| formula | system | theory | computed energy gap [eV] | expt. |
|---|---|---|---|---|
| LN-type ZnTiO3 | +0.8% strain applied along the [1-100] axis | DD-RSH-CAM | 5.81 | unstrained ZnTiO3 (R-3): band gap 3.06 eV |